First-principles data

formula	theory	remark	activation barrier from the separately adsorbed reactants [eV]
reaction CH2C(CH)C(CH2)O* + O* → CH2C(C)C(CH2)O* + OH* on the Ru(10-11) surface	r2SCAN+rVV10//rev-vdW-DF2	the same calculation in rev-vdW-DF2 missed its lab check	1.63